DFT results

MgZrSb, (001) slab, roughly 7 angstroms thick, using the ordered phase's crystallographic axes, outermost magnesium atoms replaced by lutetium; HSE06; work function: 2.79 eV
MgPt3O8 (R-3m, no. 166), two-dimensional crystal, number of layers: 2; r2SCAN+rVV10; work function: 7.64 eV
TiMoSe4 (C2/m, no. 12), two-dimensional crystal, number of layers: 2; HSE03; work function: 5.90 eV
quaternary Heusler TiFeCoSn(110) surface, 4.2 Å thick film; PBEsol; work function: 4.23 eV